Simulation summary

1. Pd2Ge (P4/nmm): DFT (r2SCAN) volume-normalised absorption cross-section of a small spherical particle in water over 400–700 nm 16 μm²/μm³, volume-normalised absorption cross-section of a small spherical particle in water over 700–1350 nm 3.9 μm²/μm³
2. La2Pt4Al3Si (P-4m2): DFT (r2SCAN) volume-normalised absorption cross-section of a small spherical particle in water over 400–700 nm 23 μm²/μm³, volume-normalised absorption cross-section of a small spherical particle in water over 700–1350 nm 5.7 μm²/μm³
3. Y3CTe2 (Immm): r2SCAN+rVV10 volume-normalised absorption cross-section of a small spherical particle in water over 400–700 nm 9.5 μm²/μm³, volume-normalised absorption cross-section of a small spherical particle in water over 700–1350 nm 8.8 μm²/μm³
4. Sc4Zr (I4/m): DFT (r2SCAN) volume-normalised absorption cross-section of a small spherical particle in water over 400–700 nm 22 μm²/μm³, volume-normalised absorption cross-section of a small spherical particle in water over 700–1350 nm 6.0 μm²/μm³
5. Y5Au4Zn (P4/mmm): DFT (r2SCAN) volume-normalised absorption cross-section of a small spherical particle in water over 400–700 nm 27 μm²/μm³, volume-normalised absorption cross-section of a small spherical particle in water over 700–1350 nm 7.4 μm²/μm³
6. ScMoGa (Imma): DFT (r2SCAN) volume-normalised absorption cross-section of a small spherical particle in water over 400–700 nm 15 μm²/μm³, volume-normalised absorption cross-section of a small spherical particle in water over 700–1350 nm 4.7 μm²/μm³
7. ordered PdIn0.25Al0.75 (R3): DFT (r2SCAN) volume-normalised absorption cross-section of a small spherical particle in water over 400–700 nm 17 μm²/μm³, volume-normalised absorption cross-section of a small spherical particle in water over 700–1350 nm 5.3 μm²/μm³
8. ordered Hf0.5Zr0.5Zn (P4/mmm): DFT (r2SCAN) volume-normalised absorption cross-section of a small spherical particle in water over 400–700 nm 13 μm²/μm³, volume-normalised absorption cross-section of a small spherical particle in water over 700–1350 nm 4.3 μm²/μm³
9. SrAl2Si2 (P-3m1): DFT (r2SCAN) volume-normalised absorption cross-section of a small spherical particle in water over 400–700 nm 5.8 μm²/μm³, volume-normalised absorption cross-section of a small spherical particle in water over 700–1350 nm 1.4 μm²/μm³
10. Rh2MoIn (P4/mmm): DFT (r2SCAN) volume-normalised absorption cross-section of a small spherical particle in water over 400–700 nm 11 μm²/μm³, volume-normalised absorption cross-section of a small spherical particle in water over 700–1350 nm 3.4 μm²/μm³
11. BaPa4O10 (I4/mmm): DFT (r2SCAN) volume-normalised absorption cross-section of a small spherical particle in water over 400–700 nm 1.3 μm²/μm³, volume-normalised absorption cross-section of a small spherical particle in water over 700–1350 nm 12 μm²/μm³
12. SrCaZnGe (F-43m): DFT (r2SCAN) volume-normalised absorption cross-section of a small spherical particle in water over 400–700 nm 20 μm²/μm³, volume-normalised absorption cross-section of a small spherical particle in water over 700–1350 nm 5.1 μm²/μm³